Relaxed structures from a DFT study of Mn substituting for Ti at the coincidence interface of C54 TiSi2(001) with Ta-terminated WC-type TaN(0001)

They can include metastable forms and reference structures, such as a clean host or a free molecule. Learned potentials proposed many of the starting structures, and made any amorphous part.

A slab (MnN57Si84Ta76Ti41), relaxed in r2SCAN with the first 59 atoms held:
259
Lattice="11.873 4.1324 0 2.3153 12.3972 0 0 0 34.83" pbc="T T F"
N 11.844 4.145 13.745
N 8.96 4.377 13.738
N 6.085 4.59 13.733
N 10.556 6.762 13.746
N 7.686 6.989 13.722
N 4.837 7.207 13.717
N 1.982 7.398 13.747
N 12.201 9.172 13.735
N 6.466 9.595 13.705
N 3.54 9.807 13.711
N 9.671 14.342 13.713
N 4.454 2.196 13.775
N 1.575 2.393 13.783
N 3.201 4.788 13.755
N 9.325 9.377 13.777
N 10.945 11.767 13.788
N 8.063 11.978 13.762
N 5.159 12.203 13.761
N 12.563 14.166 13.763
Ta 7.452 3.585 15.12
Ta 4.952 8.907 15.101
Ta 4.6 3.892 15.247
Ta 1.677 4.059 15.21
Ta 11.893 5.793 15.221
Ta 8.993 6.063 15.205
Ta 6.201 6.26 15.228
Ta 3.402 6.442 15.21
Ta 10.73 8.451 15.205
Ta 7.803 8.623 15.22
Ta 2.095 9.028 15.248
Ta 12.369 10.837 15.216
Ta 6.556 11.261 15.179
Ta 3.634 11.432 15.209
Ta 11.091 13.462 15.218
Ta 8.157 13.649 15.183
Ta 2.965 1.464 15.34
Ta 9.436 11.041 15.331
Ta 12.641 15.888 15.252
Si 10.111 5.504 17.448
Si 2.297 7.098 17.423
Si 11.968 9.564 17.449
Si 7.32 9.838 17.435
Si 5.025 10.939 17.399
Si 9.688 13.972 17.405
Si 5.088 2.686 17.46
Si 5.08 5.472 17.479
Si 7.348 7.04 17.46
Si 12.4 7.008 17.458
Ti 7.539 4.386 17.619
Ti 4.884 8.118 17.614
Si 2.646 9.87 17.597
Si 12.076 15.005 17.581
Ti 2.792 4.176 17.679
Ti 9.619 8.371 17.657
Ti 11.904 12.332 17.666
Ti 2.766 12.532 17.655
Ti 7.364 12.45 17.655
Si 2.771 1.491 17.88
Si 9.625 11.016 17.877
Mn 11.867 4.166 4.309
Ta 2.954 1.461 6.495
Ta 7.462 3.637 6.503
Ta 4.582 3.854 6.502
Ta 1.707 4.088 6.509
Ta 11.967 5.834 6.518
Ta 9.103 6.024 6.489
Ta 6.212 6.251 6.496
Ta 3.321 6.478 6.499
Ta 10.704 8.436 6.506
Ta 7.828 8.637 6.503
Ta 4.948 8.86 6.5
Ta 2.059 9.101 6.489
Ta 12.32 10.831 6.508
Ta 9.435 11.039 6.505
Ta 6.56 11.251 6.503
Ta 3.685 11.465 6.514
Ta 11.042 13.429 6.505
Ta 8.157 13.647 6.508
Ta 12.654 15.817 6.511
N 4.467 2.192 7.974
N 1.599 2.419 7.988
N 11.849 4.152 7.981
N 8.958 4.371 7.98
N 6.084 4.583 7.972
N 3.206 4.805 7.977
N 10.578 6.771 7.984
N 7.707 6.976 7.967
N 4.825 7.194 7.969
N 1.943 7.417 7.971
N 12.201 9.159 7.982
N 9.322 9.373 7.979
N 6.443 9.586 7.974
N 3.559 9.796 7.979
N 10.933 11.764 7.981
N 8.054 11.979 7.98
N 5.183 12.201 7.984
N 12.545 14.146 7.981
N 9.663 14.37 7.978
Ta 2.972 1.469 9.409
Ta 7.466 3.642 9.398
Ta 4.585 3.859 9.402
Ta 1.707 4.079 9.409
Ta 11.964 5.82 9.408
Ta 9.083 6.036 9.397
Ta 6.204 6.251 9.392
Ta 3.323 6.47 9.397
Ta 10.7 8.43 9.407
Ta 7.822 8.646 9.398
Ta 4.94 8.863 9.393
Ta 2.058 9.08 9.399
Ta 12.316 10.822 9.406
Ta 9.436 11.039 9.409
Ta 6.555 11.257 9.403
Ta 3.673 11.474 9.402
Ta 11.049 13.429 9.405
Ta 8.166 13.647 9.404
Ta 12.664 15.822 9.403
N 4.824 7.194 10.844
N 6.443 9.591 10.847
N 3.555 9.807 10.849
N 4.465 2.191 10.866
N 1.59 2.409 10.869
N 11.846 4.152 10.86
N 8.968 4.368 10.852
N 6.083 4.584 10.851
N 3.205 4.8 10.859
N 10.582 6.763 10.859
N 7.703 6.979 10.85
N 1.945 7.413 10.857
N 12.2 9.155 10.863
N 9.322 9.376 10.861
N 10.934 11.761 10.865
N 8.057 11.98 10.861
N 5.171 12.204 10.863
N 12.551 14.155 10.859
N 9.667 14.368 10.855
Ta 2.965 1.468 12.334
Ta 7.466 3.639 12.29
Ta 4.583 3.855 12.313
Ta 1.704 4.075 12.317
Ta 11.957 5.82 12.315
Ta 9.082 6.037 12.302
Ta 6.201 6.252 12.293
Ta 3.327 6.465 12.303
Ta 10.699 8.433 12.312
Ta 7.825 8.653 12.299
Ta 4.942 8.866 12.28
Ta 2.059 9.081 12.307
Ta 12.321 10.821 12.314
Ta 9.442 11.039 12.331
Ta 6.557 11.26 12.303
Ta 3.67 11.477 12.304
Ta 11.054 13.424 12.311
Ta 8.168 13.643 12.307
Ta 12.662 15.821 12.31
Ti 3.791 6.246 19.619
Ti 8.615 6.258 19.623
Si 8.69 3.521 19.714
Si 6.187 4.848 19.691
Si 10.973 4.844 19.724
Si 1.403 4.875 19.693
Si 6.229 7.65 19.697
Si 11 7.626 19.681
Si 3.725 8.982 19.703
Ti 6.153 10.374 19.7
Si 13.292 11.802 19.722
Ti 8.567 14.522 19.712
Ti 1.461 2.146 19.801
Si 3.919 3.477 19.777
Si 8.487 9.016 19.783
Ti 10.942 10.354 19.798
Si 3.854 11.785 19.788
Si 8.53 11.791 19.83
Si 6.196 13.107 19.831
Si 10.867 13.122 19.804
Ti 13.302 14.522 19.777
Si 3.792 4.876 21.842
Ti 6.212 6.24 21.845
Si 3.855 7.621 21.825
Si 1.448 0.725 21.892
Ti 3.849 2.131 21.913
Si 1.502 3.549 21.898
Si 6.282 3.531 21.863
Si 8.548 4.879 21.86
Ti 1.44 6.249 21.86
Ti 10.961 6.26 21.866
Si 8.62 7.625 21.87
Si 6.145 8.962 21.86
Si 10.891 8.955 21.897
Ti 3.796 10.361 21.862
Ti 8.552 10.373 21.917
Si 6.194 11.743 21.895
Si 10.947 11.773 21.892
Si 13.277 13.122 21.874
Si 8.521 13.155 21.902
Ti 10.921 14.542 21.885
Si 13.31 15.921 21.893
Si 0.295 1.454 23.985
Si 2.604 2.809 24.028
Si 7.389 2.814 24.024
Ti 5.034 4.194 23.988
Ti 9.793 4.219 24.036
Si 2.674 5.566 24.004
Si 7.456 5.596 24.042
Si 4.99 6.918 23.955
Ti 2.635 8.305 23.984
Ti 7.366 8.288 24.027
Ti 12.126 8.312 24.022
Si 5.026 9.715 23.97
Si 9.78 9.688 24.038
Si 12.095 11.048 23.977
Si 2.585 11.056 23.975
Si 7.344 11.077 24.002
Ti 4.98 12.458 24.009
Ti 9.739 12.451 24.01
Si 7.388 13.85 23.998
Si 12.136 13.822 23.975
Si 9.705 6.909 24.054
Si 5.041 2.796 26.112
Si 5.015 5.606 26.089
Si 2.576 6.939 26.131
Si 12.152 6.897 26.116
Ti 4.998 8.314 26.075
Si 2.676 9.701 26.128
Si 7.307 9.742 26.104
Si 12.118 9.721 26.119
Si 4.932 11.062 26.142
Ti 2.611 12.45 26.089
Ti 12.117 12.425 26.1
Ti 7.365 12.479 26.12
Si 9.812 13.83 26.143
Si 12.179 15.152 26.097
Si 2.718 1.438 26.154
Ti 2.645 4.19 26.204
Ti 7.398 4.164 26.221
Ti 9.766 8.339 26.232
Si 9.666 11.07 26.15
Si 9.7 5.586 26.363
Si 7.46 6.914 26.354
Si 8.86 3.326 28.193
Si 5.967 4.98 28.211
Ti 3.752 6.213 28.241
Si 11.195 7.533 28.232
Si 3.821 8.924 28.246
Si 8.305 9.173 28.199
Ti 10.836 10.328 28.242
Ti 8.65 14.584 28.23
Ti 1.535 2.16 28.262
Si 4.014 3.368 28.254
Si 11.086 4.788 28.334
Si 1.278 5.008 28.254
Si 6.073 7.709 28.325
Ti 6.114 10.427 28.296
Si 3.79 11.84 28.258
Si 13.285 11.784 28.284
Si 8.537 11.86 28.31
Si 10.96 13.045 28.3
Si 6.195 13.121 28.303
Ti 13.371 14.47 28.288

A slab (MnN57Si84Ta76Ti41, net moment 5 μB), relaxed in r2SCAN with the first 59 atoms held:
259
Lattice="11.873 4.1324 0 2.3153 12.3972 0 0 0 34.83" pbc="T T F"
N 11.844 4.145 13.745
N 8.96 4.377 13.738
N 6.085 4.59 13.733
N 10.556 6.762 13.746
N 7.686 6.989 13.722
N 4.837 7.207 13.717
N 1.982 7.398 13.747
N 12.201 9.172 13.735
N 6.466 9.595 13.705
N 3.54 9.807 13.711
N 9.671 14.342 13.713
N 4.454 2.196 13.775
N 1.575 2.393 13.783
N 3.201 4.788 13.755
N 9.325 9.377 13.777
N 10.945 11.767 13.788
N 8.063 11.978 13.762
N 5.159 12.203 13.761
N 12.563 14.166 13.763
Ta 7.452 3.585 15.12
Ta 4.952 8.907 15.101
Ta 4.6 3.892 15.247
Ta 1.677 4.059 15.21
Ta 11.893 5.793 15.221
Ta 8.993 6.063 15.205
Ta 6.201 6.26 15.228
Ta 3.402 6.442 15.21
Ta 10.73 8.451 15.205
Ta 7.803 8.623 15.22
Ta 2.095 9.028 15.248
Ta 12.369 10.837 15.216
Ta 6.556 11.261 15.179
Ta 3.634 11.432 15.209
Ta 11.091 13.462 15.218
Ta 8.157 13.649 15.183
Ta 2.965 1.464 15.34
Ta 9.436 11.041 15.331
Ta 12.641 15.888 15.252
Si 10.111 5.504 17.448
Si 2.297 7.098 17.423
Si 11.968 9.564 17.449
Si 7.32 9.838 17.435
Si 5.025 10.939 17.399
Si 9.688 13.972 17.405
Si 5.088 2.686 17.46
Si 5.08 5.472 17.479
Si 7.348 7.04 17.46
Si 12.4 7.008 17.458
Ti 7.539 4.386 17.619
Ti 4.884 8.118 17.614
Si 2.646 9.87 17.597
Si 12.076 15.005 17.581
Ti 2.792 4.176 17.679
Ti 9.619 8.371 17.657
Ti 11.904 12.332 17.666
Ti 2.766 12.532 17.655
Ti 7.364 12.45 17.655
Si 2.771 1.491 17.88
Si 9.625 11.016 17.877
Ta 2.973 1.469 6.51
Ta 7.47 3.642 6.503
Ta 4.588 3.86 6.506
Ta 1.707 4.078 6.51
Ta 11.966 5.819 6.509
Ta 9.086 6.036 6.503
Ta 6.204 6.253 6.5
Ta 3.323 6.47 6.504
Ta 10.701 8.429 6.508
Ta 7.821 8.647 6.503
Ta 4.939 8.864 6.5
Ta 2.058 9.081 6.504
Ta 12.316 10.82 6.508
Ta 9.436 11.039 6.509
Ta 6.555 11.258 6.505
Ta 3.674 11.475 6.505
Ta 11.05 13.43 6.507
Ta 8.169 13.648 6.508
Ta 12.666 15.823 6.505
N 4.471 2.192 7.983
N 1.591 2.411 7.985
N 11.849 4.152 7.981
N 8.969 4.368 7.977
N 6.087 4.585 7.976
N 3.206 4.802 7.981
N 10.585 6.762 7.981
N 7.704 6.979 7.975
N 4.822 7.195 7.973
N 1.941 7.413 7.979
N 12.2 9.153 7.983
N 9.32 9.373 7.98
N 6.439 9.59 7.975
N 3.556 9.807 7.976
N 10.934 11.763 7.983
N 8.055 11.981 7.981
N 5.172 12.2 7.981
N 12.549 14.156 7.979
N 9.668 14.371 7.98
Ta 2.971 1.469 9.411
Ta 7.468 3.642 9.397
Ta 4.586 3.858 9.404
Ta 1.707 4.077 9.408
Ta 11.964 5.819 9.407
Ta 9.084 6.036 9.399
Ta 6.204 6.253 9.394
Ta 3.322 6.469 9.399
Ta 10.7 8.429 9.405
Ta 7.821 8.647 9.398
Ta 4.939 8.864 9.391
Ta 2.058 9.08 9.4
Ta 12.316 10.82 9.406
Ta 9.436 11.039 9.409
Ta 6.554 11.258 9.401
Ta 3.672 11.475 9.401
Ta 11.05 13.429 9.404
Ta 8.168 13.647 9.404
Ta 12.665 15.823 9.402
N 4.823 7.195 10.845
N 6.442 9.592 10.846
N 3.554 9.808 10.849
N 4.466 2.191 10.867
N 1.59 2.408 10.869
N 11.846 4.152 10.86
N 8.968 4.368 10.852
N 6.084 4.584 10.852
N 3.205 4.799 10.859
N 10.582 6.762 10.859
N 7.703 6.98 10.851
N 1.944 7.412 10.858
N 12.2 9.154 10.862
N 9.322 9.376 10.861
N 10.935 11.761 10.864
N 8.057 11.98 10.861
N 5.171 12.204 10.863
N 12.551 14.155 10.859
N 9.668 14.368 10.854
Ta 2.965 1.468 12.334
Ta 7.467 3.639 12.29
Ta 4.583 3.855 12.313
Ta 1.704 4.075 12.317
Ta 11.957 5.819 12.316
Ta 9.082 6.037 12.303
Ta 6.2 6.252 12.294
Ta 3.327 6.465 12.303
Ta 10.699 8.433 12.312
Ta 7.825 8.654 12.299
Ta 4.942 8.866 12.28
Ta 2.059 9.081 12.307
Ta 12.321 10.821 12.314
Ta 9.443 11.039 12.332
Ta 6.557 11.261 12.303
Ta 3.67 11.477 12.304
Ta 11.054 13.424 12.311
Ta 8.168 13.643 12.307
Ta 12.662 15.821 12.311
Ti 3.791 6.244 19.623
Ti 8.616 6.262 19.619
Si 8.685 3.517 19.702
Si 10.974 4.845 19.715
Si 1.401 4.871 19.7
Si 6.185 4.851 19.692
Si 11.003 7.63 19.682
Si 6.23 7.654 19.699
Si 3.722 8.981 19.703
Ti 6.152 10.376 19.701
Si 13.29 11.795 19.719
Ti 8.565 14.522 19.715
Ti 1.463 2.147 19.806
Si 3.918 3.48 19.785
Si 8.486 9.025 19.778
Ti 10.941 10.353 19.802
Si 3.852 11.78 19.79
Si 8.53 11.79 19.833
Si 6.193 13.107 19.835
Si 10.863 13.119 19.802
Ti 13.298 14.517 19.763
Si 8.54 4.885 21.825
Si 3.86 7.618 21.829
Si 1.456 0.723 21.895
Ti 3.846 2.13 21.923
Si 1.506 3.547 21.912
Si 6.263 3.533 21.868
Si 3.784 4.877 21.857
Ti 1.439 6.249 21.866
Ti 6.198 6.249 21.851
Ti 10.962 6.255 21.86
Si 8.615 7.631 21.853
Si 6.134 8.968 21.862
Si 10.895 8.954 21.91
Ti 3.804 10.355 21.87
Ti 8.554 10.369 21.922
Si 6.2 11.741 21.906
Si 10.943 11.774 21.896
Si 13.276 13.123 21.856
Si 8.513 13.153 21.91
Ti 10.91 14.547 21.873
Si 13.313 15.909 21.856
Si 2.574 11.076 23.945
Si 12.139 13.823 23.945
Si 0.314 1.462 23.98
Si 7.37 2.808 24.023
Ti 5.019 4.195 24.004
Ti 9.781 4.208 23.957
Si 2.674 5.575 24.026
Si 7.429 5.566 23.995
Si 4.969 6.936 23.996
Si 9.723 6.926 24.023
Ti 2.618 8.293 23.958
Ti 7.379 8.307 24.001
Ti 12.136 8.317 24.042
Si 5.026 9.694 24.021
Si 12.086 11.041 23.982
Si 7.331 11.051 24.014
Ti 9.732 12.445 24.021
Ti 4.983 12.454 24.018
Si 7.384 13.847 24.015
Si 2.611 2.805 24.061
Si 9.79 9.696 24.06
Si 2.653 9.719 26.028
Si 12.061 15.181 26.029
Si 5.05 2.79 26.143
Si 9.848 5.528 26.141
Si 5.011 5.585 26.136
Si 7.387 6.917 26.135
Si 2.553 6.974 26.141
Si 7.348 9.713 26.141
Ti 2.616 12.445 26.078
Ti 7.358 12.449 26.123
Ti 12.099 12.455 26.08
Si 2.725 1.422 26.189
Ti 2.645 4.198 26.244
Ti 7.42 4.193 26.211
Si 12.166 6.898 26.151
Ti 4.979 8.31 26.21
Ti 9.753 8.302 26.243
Si 12.103 9.735 26.151
Si 4.921 11.074 26.161
Si 9.673 11.078 26.19
Si 9.794 13.825 26.162
Mn 13.293 14.514 27.837
Ti 8.642 6.152 28.235
Ti 3.756 6.348 28.237
Ti 1.476 2.002 28.294
Si 4.018 3.34 28.284
Si 8.865 3.37 28.268
Si 10.986 4.598 28.344
Si 1.249 4.99 28.277
Si 5.995 4.971 28.282
Si 6.405 7.533 28.28
Si 11.161 7.538 28.277
Si 3.533 9.131 28.266
Si 8.382 9.166 28.282
Ti 6.051 10.363 28.273
Ti 10.921 10.496 28.295
Si 3.571 11.639 28.337
Si 13.287 12.029 28.346
Si 11.142 13.259 28.34
Ti 8.663 14.534 28.273
Si 8.439 11.813 28.356
Si 6.273 13.086 28.354

A slab (MnN57Si84Ta76Ti41, net moment 2.8 μB), relaxed in r2SCAN with the first 59 atoms held:
259
Lattice="11.873 4.1324 0 2.3153 12.3972 0 0 0 34.83" pbc="T T F"
N 11.844 4.145 13.745
N 8.96 4.377 13.738
N 6.085 4.59 13.733
N 10.556 6.762 13.746
N 7.686 6.989 13.722
N 4.837 7.207 13.717
N 1.982 7.398 13.747
N 12.201 9.172 13.735
N 6.466 9.595 13.705
N 3.54 9.807 13.711
N 9.671 14.342 13.713
N 4.454 2.196 13.775
N 1.575 2.393 13.783
N 3.201 4.788 13.755
N 9.325 9.377 13.777
N 10.945 11.767 13.788
N 8.063 11.978 13.762
N 5.159 12.203 13.761
N 12.563 14.166 13.763
Ta 7.452 3.585 15.12
Ta 4.952 8.907 15.101
Ta 4.6 3.892 15.247
Ta 1.677 4.059 15.21
Ta 11.893 5.793 15.221
Ta 8.993 6.063 15.205
Ta 6.201 6.26 15.228
Ta 3.402 6.442 15.21
Ta 10.73 8.451 15.205
Ta 7.803 8.623 15.22
Ta 2.095 9.028 15.248
Ta 12.369 10.837 15.216
Ta 6.556 11.261 15.179
Ta 3.634 11.432 15.209
Ta 11.091 13.462 15.218
Ta 8.157 13.649 15.183
Ta 2.965 1.464 15.34
Ta 9.436 11.041 15.331
Ta 12.641 15.888 15.252
Si 10.111 5.504 17.448
Si 2.297 7.098 17.423
Si 11.968 9.564 17.449
Si 7.32 9.838 17.435
Si 5.025 10.939 17.399
Si 9.688 13.972 17.405
Si 5.088 2.686 17.46
Si 5.08 5.472 17.479
Si 7.348 7.04 17.46
Si 12.4 7.008 17.458
Ti 7.539 4.386 17.619
Ti 4.884 8.118 17.614
Si 2.646 9.87 17.597
Si 12.076 15.005 17.581
Ti 2.792 4.176 17.679
Ti 9.619 8.371 17.657
Ti 11.904 12.332 17.666
Ti 2.766 12.532 17.655
Ti 7.364 12.45 17.655
Si 2.771 1.491 17.88
Si 9.625 11.016 17.877
Ta 2.973 1.469 6.51
Ta 7.47 3.642 6.503
Ta 4.588 3.86 6.506
Ta 1.707 4.078 6.509
Ta 11.966 5.819 6.509
Ta 9.086 6.036 6.503
Ta 6.204 6.253 6.5
Ta 3.323 6.47 6.504
Ta 10.701 8.429 6.508
Ta 7.821 8.647 6.503
Ta 4.939 8.864 6.5
Ta 2.058 9.081 6.504
Ta 12.316 10.82 6.508
Ta 9.436 11.039 6.509
Ta 6.555 11.258 6.505
Ta 3.674 11.475 6.505
Ta 11.05 13.43 6.507
Ta 8.169 13.648 6.508
Ta 12.666 15.823 6.505
N 4.471 2.192 7.983
N 1.591 2.411 7.985
N 11.849 4.152 7.981
N 8.969 4.368 7.977
N 6.086 4.585 7.976
N 3.206 4.802 7.981
N 10.585 6.762 7.981
N 7.704 6.979 7.975
N 4.822 7.195 7.973
N 1.941 7.413 7.979
N 12.2 9.153 7.983
N 9.32 9.373 7.98
N 6.439 9.59 7.975
N 3.556 9.807 7.976
N 10.934 11.763 7.983
N 8.055 11.981 7.981
N 5.172 12.2 7.981
N 12.549 14.155 7.979
N 9.668 14.371 7.98
Ta 2.971 1.469 9.411
Ta 7.468 3.642 9.397
Ta 4.586 3.859 9.404
Ta 1.707 4.077 9.408
Ta 11.964 5.819 9.407
Ta 9.084 6.036 9.399
Ta 6.204 6.253 9.394
Ta 3.322 6.469 9.399
Ta 10.7 8.429 9.405
Ta 7.821 8.647 9.398
Ta 4.939 8.864 9.391
Ta 2.058 9.08 9.4
Ta 12.316 10.82 9.406
Ta 9.436 11.039 9.409
Ta 6.554 11.258 9.401
Ta 3.672 11.475 9.401
Ta 11.05 13.429 9.404
Ta 8.168 13.647 9.404
Ta 12.665 15.823 9.402
N 4.823 7.195 10.845
N 6.442 9.592 10.846
N 3.554 9.808 10.849
N 4.466 2.191 10.867
N 1.59 2.409 10.869
N 11.846 4.152 10.86
N 8.968 4.368 10.852
N 6.084 4.584 10.852
N 3.205 4.799 10.859
N 10.582 6.762 10.859
N 7.703 6.98 10.851
N 1.944 7.412 10.858
N 12.2 9.154 10.862
N 9.322 9.376 10.861
N 10.935 11.761 10.864
N 8.057 11.98 10.861
N 5.171 12.204 10.863
N 12.551 14.155 10.859
N 9.668 14.368 10.854
Ta 2.965 1.468 12.334
Ta 7.467 3.639 12.29
Ta 4.583 3.855 12.313
Ta 1.704 4.075 12.317
Ta 11.957 5.819 12.316
Ta 9.081 6.037 12.303
Ta 6.2 6.252 12.294
Ta 3.327 6.465 12.304
Ta 10.699 8.433 12.312
Ta 7.825 8.654 12.299
Ta 4.942 8.866 12.28
Ta 2.059 9.081 12.307
Ta 12.321 10.821 12.314
Ta 9.443 11.039 12.332
Ta 6.557 11.261 12.303
Ta 3.67 11.477 12.304
Ta 11.054 13.424 12.311
Ta 8.168 13.643 12.307
Ta 12.662 15.821 12.311
Ti 3.791 6.245 19.616
Ti 8.614 6.255 19.623
Si 8.686 3.512 19.71
Si 6.183 4.845 19.688
Si 10.97 4.839 19.722
Si 1.401 4.873 19.699
Si 11.001 7.624 19.68
Si 6.228 7.652 19.692
Si 3.727 8.988 19.703
Ti 6.154 10.377 19.697
Si 13.294 11.799 19.721
Ti 8.563 14.522 19.708
Ti 1.46 2.145 19.808
Si 3.919 3.478 19.78
Si 8.488 9.026 19.772
Ti 10.943 10.353 19.799
Si 3.857 11.78 19.792
Si 8.529 11.79 19.828
Si 6.193 13.108 19.832
Si 10.86 13.126 19.799
Ti 13.301 14.519 19.776
Si 3.785 4.879 21.839
Si 8.552 4.871 21.84
Ti 6.204 6.242 21.839
Si 3.849 7.62 21.817
Si 8.614 7.626 21.843
Si 6.134 8.968 21.844
Si 1.446 0.722 21.903
Ti 3.845 2.13 21.919
Si 1.5 3.549 21.909
Si 6.272 3.527 21.858
Ti 1.433 6.257 21.87
Ti 10.969 6.25 21.865
Si 10.898 8.953 21.9
Ti 3.786 10.36 21.876
Ti 8.551 10.372 21.913
Si 6.19 11.743 21.897
Si 10.95 11.779 21.889
Si 13.261 13.119 21.874
Si 8.513 13.154 21.898
Ti 10.918 14.536 21.89
Si 13.32 15.912 21.89
Si 4.967 6.914 23.947
Si 0.311 1.445 24.012
Si 2.601 2.802 24.045
Si 7.377 2.807 24.017
Ti 5.016 4.185 23.985
Ti 9.772 4.175 24.007
Si 2.654 5.561 24.006
Si 7.428 5.569 24.004
Si 9.722 6.923 23.996
Ti 2.633 8.318 23.97
Ti 7.369 8.303 23.985
Ti 12.133 8.331 24.035
Si 5.03 9.702 23.967
Si 9.8 9.702 24.031
Si 2.566 11.062 24.013
Si 7.331 11.06 24.001
Si 12.076 11.06 24.004
Ti 9.73 12.438 24.002
Ti 4.989 12.458 24.017
Si 7.387 13.845 24.001
Si 12.155 13.835 23.996
Mn 12.12 12.453 25.991
Si 5.063 2.793 26.125
Si 4.983 5.583 26.105
Si 9.795 5.57 26.131
Si 7.306 6.938 26.138
Si 2.547 6.962 26.094
Ti 4.965 8.303 26.088
Si 2.694 9.708 26.13
Si 7.375 9.72 26.123
Si 12.065 9.733 26.141
Si 4.976 11.032 26.127
Ti 7.39 12.457 26.122
Si 9.809 13.807 26.115
Si 12.153 15.171 26.122
Si 2.73 1.426 26.171
Ti 2.621 4.194 26.226
Ti 7.419 4.18 26.214
Si 12.121 6.923 26.151
Ti 9.73 8.292 26.195
Si 9.652 11.046 26.157
Ti 2.622 12.463 26.189
Ti 1.515 2.118 28.244
Ti 3.669 6.244 28.204
Ti 8.518 6.247 28.22
Si 8.383 9.022 28.237
Si 3.965 11.749 28.238
Si 13.157 11.839 28.155
Si 11.092 13.062 28.162
Ti 8.683 14.513 28.223
Si 8.797 3.328 28.267
Si 4.047 3.365 28.265
Si 10.779 4.906 28.281
Si 1.234 5.032 28.275
Si 5.991 5.007 28.251
Si 11.124 7.583 28.292
Si 6.104 7.655 28.311
Si 3.827 8.919 28.284
Ti 6.168 10.371 28.303
Ti 10.838 10.391 28.279
Si 8.517 11.82 28.317
Si 6.241 13.095 28.34
Ti 13.399 14.518 28.255
